First-principles data

r²SCAN+rVV10 run on FeMn3BC3 (Pm, no. 6) finished: density of states within about 0.4 eV of the Fermi level = 0.444 states/eV per atom, spin polarisation near the Fermi level = -22.26 %, largest spin moment on one atom = 2.619 μB
HSE06 hybrid DFT run on Zn2AlIr6Nb3Ca3 (F222, no. 22) finished: density of states within about 0.4 eV of the Fermi level = 0.447 states/eV per atom
r²SCAN-L run on Nb3Ta10 (P-1, no. 2), neutral V(Ta) defect (next to 8 Ta), calculated in a cell of 26 atoms finished: density of states within about 0.4 eV of the Fermi level = 1.261 states/eV per atom
r2SCAN meta-GGA run on Ni4Pt2Co2Si3Ge (I4mm, no. 107) finished: density of states within about 0.4 eV of the Fermi level = 0.679 states/eV per atom, energy of mixing from CoPtNi2Ge2 and CoPtNi2Si2 in the P4mm structure = 2.448 meV/atom